First-principles data

At the r²SCAN+D3(BJ) level, the (110) face of TaPt (P4/nmm) (14.2 Å film) shows a surface energy of 2.65 J/m².
At the PBEsol level, the (10-10) surface of Cs3AuO (P63/mmc) (13.4 Å film) shows a surface energy of 0.08 J/m².
According to r²SCAN, the (110) face of ScPdCuSn (F-43m) (4.5 Å film) has a surface energy of 1.24 J/m².
At the r²SCAN+SOC level, the (110) face of MoCu$_{4}$ (I4/mmm) (5.4 Å film) (remark: doubtful: it includes the strain energy of another functional's geometry) shows a surface energy of 2.20 J/m².
At the MACE-MPA-0 (machine-learned potential) level, the (010) face of PbZrO$_{3}$ (P2$_{1}$/c) (11.1 Å film) shows a surface energy of 0.69 J/m².
According to HISS, the (010) face of MgBe$_{2}$Te$_{3}$ (Cc) (6.3 Å film) (remark: doubtful: it includes the strain energy of another functional's geometry) has a surface energy of 0.42 J/m².
At the HSE06 level, the (100) face of CaCu$_{2}$GeSe$_{4}$ (I-42m) (6.1 Å film) shows a surface energy of 0.56 J/m².
According to SOGGA, the (100) face of MnGaAl$_{2}$ (I4/mmm) (3.7 Å film) (remark: doubtful: it includes the strain energy of another functional's geometry) has a surface energy of 1.68 J/m².
At the N12 level, the (010) face of TiTaMo$_{3}$ (Fmm2) (9.1 Å film) (remark: doubtful: it includes the strain energy of another functional's geometry) shows a surface energy of 2.72 J/m².
According to HSE06, the (110) face of MgLa$_{2}$Al (P4/mmm) (10.7 Å film) (remark: doubtful: it includes the strain energy of another functional's geometry) has a surface energy of 0.89 J/m².
At the HSE06 level, the (110) face of PtNiZn$_{3}$ (C2/c) (8.2 Å film) (remark: doubtful: it includes the strain energy of another functional's geometry) shows a surface energy of 1.44 J/m².
At the MACE-MPA-0 (machine-learned potential) level, the (001) face of Au$_{5}$Ag$_{6}$Ga (Immm) (6.0 Å film) shows a surface energy of 0.79 J/m².